Calculated properties

| Crystal | System | Method | Remark | Shortest Zn-O bond distance [Å] | Largest bond length d(Zn–O) [Å] | Zn–N bond length to the adsorbate [Å] |
|---|---|---|---|---|---|---|
| hydroxylated w-ZnO(0001) with a bridging OH coverage of 5.6 nm⁻² | surface Zn atom (bonded to 3 O, and to N of the adsorbate; 1.1 Å below the adsorbate-free surface's top heavy atom) beside the adsorbed product of the step O-H* + Sn(iPr)(NMe2)3 → O-Sn(iPr)(NMe2)2* + HNMe2, surface coverage 0.92 nm⁻² | r2SCAN+rVV10 | the slab has an unscreened polarization field; the product may have lower forms | 1.98 | 2.07 | 2.13 |